Compound & Space group & Case & Method & Remark & Result \\
\hline
Al$_{3}$InSe$_{2}$Te$_{4}$ & Imm2 & - & DFT (PBEsol) & - & volume per atom 24.7 Å^3/atom \\
Ca$_{3}$Nb$_{2}$O$_{8}$ & R-3m & - & MS2 & doubtful & reciprocal of the direction-averaged inverse hole effective mass 2.518 m0 \\
GaPdZr & P6$_{3}$/mmc & - & r2SCAN meta-GGA & - & formation enthalpy -0.78 eV atom⁻¹ \\
CoFe$_{5}$Ni & Cm & - & DFT-LDA & - & DOS near E$_{F}$ (about ±0.2 eV) 1.050 states/eV per atom; spin polarization around the Fermi energy -46.64 %; highest spin magnetic moment among all atomic sites 2.559 μB \\
CaLa$_{2}$O$_{4}$ & Fd-3m & cell parameters taken from CaY$_{2}$O$_{4}$ & r2SCAN meta-GGA & - & bulk modulus B 184 GPa \\
CuNi$_{2}$Sn & Pmmn & - & PET-OMat-S (machine-learned potential) & - & bulk modulus B 150 GPa \\
Al5Ga3P4As4 & P1 & - & r2SCAN meta-GGA & - & volume per atom 17.4 Å^3/atom \\
AsCuTe$_{3}$ & Cmc2$_{1}$ & - & DFT (PBEsol) & - & cell parameter a 4.218 angstrom; unit-cell parameter b 18.61 angstrom; cell parameter along the c axis 6.948 angstrom; density 6.347 g/cm^3; avg. NN distance r$_{NN}$ 2.639 angstrom \\
BiPSe$_{3}$ & P2$_{1}$/m & - & PBEsol+D3(BJ) & doubtful: it includes the strain energy of another functional's geometry & formation enthalpy -0.09 eV atom⁻¹ \\
B$_{4}$W$_{3}$ & Immm & - & r2SCAN-L & doubtful: it includes the strain energy of another functional's geometry & formation enthalpy -0.19 eV atom⁻¹ \\
Ba2SrCl6 & P-62m & - & HSE06 hybrid DFT & - & elastic constant C$_{33}$ 53.44 GPa; elastic constant C$_{44}$ 18.12 GPa; Poisson's ratio (Voigt–Reuss–Hill average) 0.310; aggregate compressional wave velocity V$_{P}$ 3.910 km/s; aggregate shear-wave velocity V$_{S}$ 2.053 km/s; Debye temperature from elastic wave velocities 225.0 K \\
Pb$_{2}$Pd$_{2}$Y & I4/mmm & - & r2SCAN meta-GGA & - & formation enthalpy -0.39 eV atom⁻¹ \\